Calculated properties

With r2SCAN with HSE06 band edges, we obtain for Ce on Ga's site in wurtzite GaN in P63mc (with the pure elements as reservoirs) (remark: not checked against measurements) a defect formation energy E^f for a mid-gap Fermi level of -0.37 eV and a favoured charge state with the Fermi energy at the middle of the band gap of 1 e.
With r2SCAN ΔSCF on r2SCAN+rVV10 geometries, we obtain for a surface Zr atom (bonded to 6 O; 1.4 Å below the adsorbate-free surface's top heavy atom) beside the adsorbed product of the step OH* + MeSO3H → O3SMe* + H2O on ZrO<sub>2</sub>(-111) (monoclinic, hydroxylated, bridging OH at 4.5 nm⁻²) (adsorption density 0.75 nm⁻²) (remark: its lab check passed, but had no case like this; the product may have lower forms; less sure for a transition metal in a compound) a Zr 3d5/2 binding energy shift relative to the substrate peak of 0.38 eV, an initial-state contribution to the Zr 3d5/2 core-level shift relative to the substrate peak of 0.28 eV and a final-state component of the Zr 3d5/2 CLS (referenced to the substrate line) of 0.10 eV.
Calculations on Ti on Hf's site in a stack of amorphous HfO2 between TiN(001) electrodes with 5.2 more O per nm² (2.6 Å from the electrode's outer plane at interface 1, at a site bonded to 1 N + 7 O, 8.6×10¹³ per cm²) with DFT (PBEsol) (remark: one site in one model; not checked against measurements) yield a formation energy at the electrode's Fermi level (against hcp Ti and hcp Hf) of 1.67 eV.
With r2SCAN+rVV10, we obtain for the reaction Mo(PhEt)2 → Mo(PhEt)* + PhEt* (Mo(PhEt)2 = bis(ethylbenzene)molybdenum) at a full inhibitor layer of ethanol (bound by EtOH → C2H5O* + ½ H2; 5.9 per nm²) on clean Mo(110) (1.54 nm² of surface per supercell) (remark: not checked against measurements; from a constrained structure, not a true saddle; the inhibitors move aside, over an unknown barrier; the top may be a constrained point on the way into the layer) an apparent barrier (transition state vs. separated reactants) of 3.29 eV, an energy barrier with respect to the adsorbed state of 3.80 eV and a ΔE‡ shift of the TS level by the inhibitor (inhibited − uninhibited, best site on each) of 6.55 eV.
With B2GP-PLYP-D3(BJ)//ωB97X-D3(BJ), we obtain for the gas-phase dissociation Al(SiMe3)Cl → AlCl + SiMe3 (remark: not checked against measurements) a bond dissociation energy at 0 K of 1.10 eV.
Calculations on a Ga atom (bonded to 4 O; 3.95 Å from the defect) at an O vacancy holding one H (charge -1; as H on metal; the missing O was bonded to 1 In, 1 Ga and 1 Zn; nearest metals Zn at 1.8 Å, In at 2.3 Å, Ga at 2.8 Å, Zn at 3.2 Å and Ga at 3.5 Å) in amorphous mixed oxide of indium, gallium and zinc in the atomic proportions 1:3:2 with HSE06 on r2SCAN geometries (remark: such values missed their lab check; a learned potential made the glass; metals trap two of the electrons, and in HSE06 such forms are almost never as stable as charge +1; includes a lasting rearrangement of the glass) yield a quadrupole interaction constant C_Q of the ⁷¹Ga nucleus of 16.8 MHz.
With rev-vdW-DF2, we obtain for the reaction Sc(MeCp)3(g) + 3 Al(CH3)3(g) → Al3Sc(s) + 3 cyclo[C(CH2)CHCHCHCH](g) + 9/2 C2H4(g) + 6 H2(g) (remark: this method missed its lab check, putting depositions too far uphill) a reaction energy (electronic) of 9.97 eV, a Δ<sub>r</sub>G at 200 °C, p<sub>i</sub> = 1 bar for every gas of 3.59 eV, a Δ<sub>r</sub>G at 300 °C, p<sub>i</sub> = 1 bar for every gas of 2.52 eV and a Δ<sub>r</sub>G at 400 °C, p<sub>i</sub> = 1 bar for every gas of 1.44 eV.
Calculations on a defect pair of substitutional Pt and substitutional Ga in c-silicon (spin state with total moment 1 μB for defect charge 0 and 0 μB for defect charge -1) with HSE06 hybrid DFT (remark: the spin is unsure; such values missed their lab check) yield a Franck–Condon shift d<sub>FC</sub> in charge state 0, from the geometry of charge state -1 of 0.18 eV, a S (q = 0, from the q = -1 geometry) of 14, an effective phonon energy at charge 0, 0/-1 configuration coordinate of 13 meV, a Franck–Condon shift d<sub>FC</sub> in charge state -1, from the geometry of charge state 0 of 0.18 eV, a S (q = -1, from the q = 0 geometry) of 14 and an effective phonon energy at charge -1, 0/-1 configuration coordinate of 13 meV.
With RPBE, we obtain for a defect pair of a W monovacancy and O replacing Se in 2H-tungsten diselenide (2H, expt. lattice constants, q = 0, Cs defect symmetry) (remark: the ground state's spin is unsure) an average distance between the defect O atom and 2 neighboring W atoms of 1.972 Å.
With RPBE//rev-vdW-DF2, we obtain for the reaction Ni(iPr-amd)2* → Ni(CH3CH(CH3)NC(CH3)NC(CH3)CH3)(iPr-amd)* + H* on Al/Ni-terminated NiAl(110) (iPr-amd: N,N'-diisopropylacetamidinate) (remark: the reactant is unbound in this method, so this means little) a reaction barrier measured from the adsorbed reactant of 1.23 eV.
With r2SCAN ΔSCF, we obtain for a Ga atom (with a share of the trapped electrons; neighbours O at 1.87, 1.87 and 1.91 Å; nearest metal In at 2.67 Å; 1.76 Å from the defect) at an O vacancy (charge 0; the missing O was bonded to 1 In, 2 Ga and 1 Zn; nearest metals In at 1.4 Å, Ga at 1.8 Å, Zn at 2.5 Å, Ga at 2.5 Å and Ga at 3.5 Å) in amorphous mixed oxide of indium, gallium and zinc in the atomic proportions 1:2:1 (remark: not checked against measurements; a learned potential made the glass) a Ga 2p core-level shift (CLS) from the mean Ga binding energy in the pristine film of -0.41 eV.
With TASK on r2SCAN+rVV10 geometries, we obtain for a wurtzite Al<sub>0.67</sub>Sc<sub>0.33</sub>N(0001) thin-film capacitor with its top and bottom Pt(111) electrodes shorted together (8 cation planes thick, ordered alloy with zigzag chains of the rarer cation, fcc Pt strained to fit the film, abrupt single-domain model, with Si in place of all the outermost cations at its top interface) (remark: not checked against measurements; an electrode reconstructed; such voltages were far off in lab checks, mostly with the wrong sign) a top-minus-bottom electron barrier asymmetry at D = 0, expressed as a voltage of 0.18 V.
With r2SCAN+rVV10, we obtain for the etch step *GaF3 + HCl(g) → *GaF3-Cl + H (on 1 O) (HCl splitting its H-Cl bond) on fluorinated β-Ga2O3(010), with 2.9 terminal F and 8.7 bridging F per nm² (simulation box with 1.37 nm² in-plane area) (remark: the surface is metastable, as it has a lower form; charges from the smooth valence density) a partial charge (Bader) on the reacting oxygen at the transition state of -1.27 e, a partial charge (Bader) on the reacting gallium at the transition state of 2.01 e, a partial charge (Bader) on the reacting chlorine at the transition state of -0.52 e and a partial charge (Bader) on the reacting hydrogen at the transition state of 0.52 e.
With r2SCAN ΔSCF, we obtain for a N antisite on the Si site in β-silicon nitride in P6<sub>3</sub>/m, #176 (charge -3, atom: N with 2 Si at 1.61 Å, 1.9 Å from the defect) (remark: such values missed their lab check) a N 1s binding energy shift with respect to the corresponding site in the pristine bulk of -4.11 eV, a N 1s binding energy minus its site-averaged value in the defect-free lattice of -4.01 eV, an initial-state term of ΔE<sub>B</sub>(N 1s) (defective minus perfect crystal, same site) of -3.96 eV and a final-state contribution to the N 1s core-level shift relative to the same site in the perfect crystal of -0.15 eV.
Calculations on the reaction TiCl4* + SiH3* → TiCl3* + SiH3Cl* on Si-terminated C49-TiSi2(021) (axes a < c < b) with harmonic transition-state theory on rev-vdW-DF2 (remark: this method missed its lab check on barriers; the surface itself rearranges; DFT didn't follow the whole path) yield a log10 k<sub>b</sub> (s⁻¹ per site, unit coverages) at 300 °C of 5.8.
Calculations on the gas-phase dissociative electron attachment e⁻ + Hacac → acac⁻ + H (parent molecule: acetylacetone (enol), acac: the neutral radical of the acetylacetonato ligand) with PBE0-D3(BJ)//ωB97X-D3(BJ) (remark: not checked against measurements) yield a thermodynamic threshold (T = 0 K) of 1.31 eV.
Calculations on the reaction Co(cyclo[CCHCHCHCH])* → Co* + cyclo[CCHCHCHCH]* on Co/Si-terminated CoSi(100) with rev-vdW-DF2 (remark: this method missed its lab check; no saddle was found on the path) yield a maximum energy along the proposed reaction path, relative to the adsorbed reactant of 2.02 eV.
With rev-vdW-DF2, we obtain for interstitial C in the Ir(111) subsurface (C coverage of 1.7 atoms/nm², most favorable site at most 2.15 Å beneath the surface) a maximum host-atom displacement of 0.24 Å and an elastic strain energy stored in the host lattice of 1.01 eV.
With B2GP-PLYP-D3(BJ)//ωB97X-D3(BJ), we obtain for the gas-phase dissociative electron attachment e⁻ + HfCl4(py) → HfCl3(py)⁻ (rearranged) + Cl (py: pyridine) (remark: not checked against measurements) a thermodynamic threshold (T = 0 K) of 2.68 eV.
Calculations on the 12 O atoms (those within 4 Å of the defect) at interstitial H (charge -1; as H on metal; nearest metals In at 1.8 Å, In at 1.9 Å, Ga at 2.8 Å, Ga at 3.0 Å and Ga at 3.7 Å) in amorphous In-Ga oxide (In:Ga = 3:1) with r2SCAN meta-GGA (remark: not checked against measurements; a learned potential made the glass; usually not the lowest form at this charge; without the cell's charged background, about 0.2 eV higher per unit of positive charge) yield an average initial-state O 1s BE shift vs. the same atoms in the defect-free cell of -0.14 eV.
Calculations on a single gas-phase pair of neutral Na and Xe atoms (lowest unrestricted SCF solution located) with scalar-relativistic r2SCAN yield a ⟨S²⟩ value at R = 0.2 Å of 0.75, a ⟨S²⟩ value at R = 0.25 Å of 0.75, a ⟨S²⟩ value at R = 0.3 Å of 0.75, a ⟨S²⟩ value at R = 0.4 Å of 3.76, a ⟨S²⟩ value at R = 0.45 Å of 3.76 and a ⟨S²⟩ value at R = 0.5 Å of 3.77.
Calculations on a Ga atom (with a share of the trapped electrons; neighbours O at 1.86, 1.89 and 1.90 Å; nearest metal In at 2.64 Å; 4.2 Å from the defect) at interstitial H (charge -1; as a hydroxyl; nearest metals Zn at 2.5 Å, Ga at 2.5 Å, In at 2.6 Å, In at 2.7 Å and Zn at 3.0 Å) in amorphous InGaZnO4 of low density (5.24 g/cm³) with r2SCAN meta-GGA (remark: not checked against measurements; a learned potential made the glass; metals trap two of the electrons, and in HSE06 such forms are almost never as stable as charge +1; includes a lasting rearrangement of the glass; without the cell's charged background, about 0.2 eV higher per unit of positive charge; with the core hole its sign may differ) yield an initial-state Ga 1s core-level binding energy shift relative to the Ga average in the defect-free film of 0.21 eV and a Ga 1s binding energy shift in the initial-state approximation, relative to the same atom without the defect of 0.45 eV.
Calculations on an O atom (neighbours In at 2.06 Å (which has 3 O), In at 2.08 Å (5 O), In at 2.11 Å (5 O); 4.18 Å from the defect) at an O vacancy holding one H (charge 0; as H on metal; the missing O was bonded to 2 In and 1 Ga; nearest metals Ga at 1.9 Å, In at 2.2 Å, In at 2.3 Å, In at 3.4 Å and In at 3.5 Å) in indium gallium oxide (amorphous, 2 In per 1 Ga) with r2SCAN meta-GGA (remark: not checked against measurements; a learned potential made the glass; this form is never the stable one in HSE06) yield a ¹⁷O isotropic hyperfine coupling constant of -58.4 MHz, a principal ¹⁷O hyperfine coupling constant of smallest magnitude of -42.0 MHz, a ¹⁷O hyperfine coupling A<sub>yy</sub> (intermediate-magnitude principal value) of -42.4 MHz and a ¹⁷O HFC tensor principal value of greatest magnitude of -90.8 MHz.
With r2SCAN+rVV10, we obtain for the band of the Al-N stretch of NH2 bonded to Al (mixed with the motion of the slab's own bonds; 2 modes per cell) at the reacting site before the step N-H* + SiMe3(NMe2) → N-SiMe3* + HNMe2 on AlN(10-10), with one NH2 on each top Al and one H on each top N (0.9 nm² cell) an average length of the bonds undergoing the stretching vibration of 1.829 Å, a Cartesian force constant of the bonded pair projected onto the bond axis of 15.4 eV/Å² and a contribution of the assigned motion to the band of 70 %.